[PBEsol ΔSCF on r²SCAN+rVV10 geometries] α-cristobalite SiO2(101) surface with 4.9 single silanol groups per nm², O atom (in C5H12CuNO; bonded to C and Cu; accepting an H bond from O) of the adsorbed product of the step O-H* + Cu(dmap)2 → O-Cu(dmap)* + Hdmap (dmap = 1-dimethylamino-2-propoxo), coverage 0.61 per nm² (remark: its lab check passed, but had no case like this; the product may have lower forms): O 1s BE (vs. E_vac of the adsorbate-free surface, one-point calibration to experiment) = 537.21 eV, O 1s CLS relative to the substrate component = -0.73 eV
[B3LYP-D4/C-PCM] intermediate in the aqueous cleavage of the Si-C bond of Si(OH)3-CF3 (a cluster model of a low-k film, as made or after a plasma) by HF2⁻, 3 further explicit waters, etchant at 1 mol/L, associative path; at this point: adduct: interatomic distance r(Si-C) for the bond to the departing group = 1.995 Å, silicon–fluorine distance in the new bond = 1.758 Å, angle between the newly formed bond and the leaving-group bond = 178 °
[DFT (r2SCAN)] MgZnO2 (Pmc21) with 6.25% of the Mg sites occupied by Mo (1.3×10²¹ cm⁻³), ordered alloy, periodic array of neutral dopants, at the undoped r2SCAN lattice, site symmetry 1, no spin-orbit coupling (remark: not checked against measurements; another form is close in energy, and other methods may prefer it; one dopant per cell can't show mixed charge states): free electrons per dopant = 1
[PBE0-D3(BJ)/SMD//B3LYP-D4] wet-etch hydrolysis of the Si-N bond in the nitride cluster model Si(OH)3-N(SiH3)2 of silicon nitride by water with acetic acid help, 3 further explicit waters, etchant at 1 mol/L, an alternative to the lowest path found, associative path (remark: this method missed its lab check; ωB97M-V's Si-N barriers are far below those from measured etch rates): Gibbs free energy barrier at 25 °C (largest rise from the reactants or any preceding minimum) = 83.1 kJ mol⁻¹
[harmonic transition-state theory on RPBE//rev-vdW-DF2] the reaction CH3CH(CH3)OH* → CH3CH(CH2)OH* + H* on Ru(0001) precovered with 5.9 CH3 per nm², 1.02 nm² cell (remark: any barrier to entering the layer is left out; may be too fast, as any rise to the separated fragments isn't counted): log10 of the reactive sticking probability at 300 °C, assuming no blocking by the layer = -17.7
[ωB97M-V/SMD//B3LYP-D4] aqueous reaction of HF with the Si model cluster SiH3-SiH3 that cleaves its Si–Si bond, 4 further explicit waters, etchant at 1 mol/L, associative path (remark: this method missed its lab check; a structure keeps a stray imaginary mode): Gibbs energy ΔG of the second TS (silicon–silicon bond cleavage and hydrogen transfer) relative to the separate reactants at 25 °C = 97.9 kJ mol⁻¹
[DD-PBE0 on HSE06 geometries] beta-Ga2O3 (C2/m), Sn on Ga's site next to interstitial O, charge 0, spin 1/2, on the Ga site with 6 O at a mean 2.00 Å, about C1 symmetry, nucleus: Sn with 7 O at 2.04 to 2.20 Å, part of the defect, 2.2 Å from the atom with the most spin (remark: this charge is never the stable one; the isotropic part lacks core polarization): ¹¹⁹Sn isotropic hyperfine parameter = 385 MHz, anisotropic part (A∥ − a)/2 of the ¹¹⁹Sn hyperfine interaction = 12.9 MHz
[r²SCAN on HSE06 geometries] alpha-aluminum(III) oxide, substitutional Si impurity at the Al site paired with interstitial O, charge 0, spin 1/2, about C1 symmetry, nucleus: Al with 6 O at 1.83 to 2.06 Å, 2.31 Å from the atom with the most spin (remark: this charge is never the stable one): quadrupole coupling constant C_Q(²⁷Al) = 4.50 MHz, net unpaired spin inside the atomic Voronoi polyhedron = -0.007 electrons